First-principles data

PbHgS in P21/m, temperature: 600, bands: hse06, doping: 20 / Boltzmann transport with scattering in proportion to the density of states (r²SCAN's bands fitted to HSE06's, with spin-orbit coupling) / Seebeck coefficient with 10²⁰ electrons per cm³ at 600 K, with scattering in proportion to the density of states -89 μV/K / Seebeck coefficient with 10²⁰ holes per cm³ at 600 K, with scattering in proportion to the density of states 144 μV/K
Sb4Te3Se3 in No. 160, temperature: 600, bands: hse06, doping: 20 / Boltzmann transport with scattering in proportion to the density of states (r²SCAN's bands fitted to HSE06's, with spin-orbit coupling) / Seebeck coefficient with 10²⁰ electrons per cm³ at 600 K, with scattering in proportion to the density of states -36 μV/K / Seebeck coefficient with 10²⁰ holes per cm³ at 600 K, with scattering in proportion to the density of states 53 μV/K